Simulation summary

The (001) surface plane of La$_{2}$SO$_{6}$ in C2/c, #15 (16.1 Å thick film) was studied in DFT (LDA) (remark: doubtful: it includes the strain energy of another functional's geometry), where its surface energy equals 0.97 J/m².

As measured, the (110) surface of GaAs (F-43m) has a surface energy of 0.86 J/m² (zinc-blende, (110) face). The (110) surface plane of zinc-blende GaAs in F$\bar{4}$3m, #216 (12.1 Å thick film) was studied in DFT (PBEsol), where its surface energy equals 0.69 J/m².

The (11$\bar{2}$0) surface plane of In$_{3}$PAsSb in P3m1, #156 (6.5 Å thick film) was studied in MS2 (remark: doubtful: it includes the strain energy of another functional's geometry), where its surface energy equals 0.54 J/m².

The (010) surface plane of ordered Sn$_{0.5}$Si$_{0.5}$O$_{2}$ in Cmmm, #65 (6.5 Å thick film) was studied in SevenNet-l3i5 (machine-learned potential), where its surface energy equals 0.95 J/m².

Within DFT (r2SCAN), the (11$\bar{2}$0) surface plane of ordered Cd$_{0.5}$Zn$_{0.5}$O in R3m, #160 (3.4 Å thick film) is found to have a surface energy of 0.69 J/m².

Measurements on In (I4/mmm) find a mean surface energy of 0.63 J/m² (generally measured just below melting point). Within LDA+SOC, the (001) surface plane of bcc In (9.3 Å thick film) (remark: doubtful: it includes the strain energy of another functional's geometry) is found to have a surface energy of 0.56 J/m².

The (11$\bar{2}$0) surface plane of MgZrO$_{3}$ in R3c, #161 (5.3 Å thick film) was studied in rigid-ion Morse (force field), where its surface energy equals 1.76 J/m².

In the lab, Au (Fm-3m) shows a mean surface energy of 1.41 J/m² (near melting point). The (111) surface plane of Au in Fm$\bar{3}$m, #225 (11.8 Å thick film) was studied in PW91 (remark: doubtful: it includes the strain energy of another functional's geometry), where its surface energy equals 0.61 J/m².

Experimentally, Pt (Fm-3m) has a mean surface energy of 2.28 J/m² (solid at melting point). The (001) surface of Pt in Fm-3m (6.0 Å film) was studied in DFT (PBE), where its surface energy equals 1.86 J/m².

The (010) surface plane of ZrPtSi$_{2}$ in Pmn2$_{1}$, #31 (11.5 Å thick film) was studied in DFT (PBEsol), where its surface energy equals 2.05 J/m².

The (001) surface of Ni2GeSi in P21/m (11.5 Å film) was studied in DFT (LDA) (remark: doubtful: it includes the strain energy of another functional's geometry), where its surface energy equals 1.88 J/m².

In experiments on Ni (Fm-3m), the mean surface energy is 2.28 J/m². The (111) surface plane of fcc Ni (6.1 Å thick film) was studied in MACE-MPA-0 (machine-learned potential), where its surface energy equals 2.38 J/m².

The (100) surface plane of TaReSi$_{4}$ in C2/m, #12 (4.0 Å thick film) was studied in WC (remark: doubtful: it includes the strain energy of another functional's geometry), where its surface energy equals 2.40 J/m².

The (100) surface plane of ordered Ba$_{0.5}$Sr$_{0.5}$ZrO$_{3}$ in I$\bar{4}$2m, #121 (8.8 Å thick film) was studied in PET-OMAD-S (machine-learned potential), where its surface energy equals 1.18 J/m².

The (010) surface plane of TiGeSi in C2/c, #15 (8.4 Å thick film) was studied in DFT (PBE) (remark: doubtful: it includes the strain energy of another functional's geometry), where its surface energy equals 1.40 J/m².

Within WC, the (11$\bar{2}$0) surface plane of ordered Cs$_{0.25}$K$_{0.75}$Cl in R$\bar{3}$m, #166 (4.6 Å thick film) (remark: doubtful: it includes the strain energy of another functional's geometry) is found to have a surface energy of 0.22 J/m².